Computed values

Mo(110)-(2×1)-O (θ = 1/2, 3-fold hollow sites), C atom (bonded to 3 H and C) of intact adsorbed BuSH, adsorbed at an areal density of 0.89/nm² / r2SCAN on r2SCAN+rVV10 geometries (remark: at best metastable, as a reacted form is lower) / Bader charge of C (ground state): -0.04 e
amorphous InGaZnO4 of low density (5.53 g/cm³), O atom (bonded to 3 In and 1 Zn; 3.32 Å from the defect) at interstitial H (charge -1; as H on metal; nearest metals In at 1.7 Å, Zn at 2.7 Å, In at 2.7 Å, Zn at 3.9 Å and Ga at 3.9 Å) / HSE06 on r2SCAN geometries (remark: such values missed their lab check; a learned potential made the glass; usually not the lowest form at this charge; includes a lasting rearrangement of the glass) / quadrupole coupling C_Q of ¹⁷O: 1.74 MHz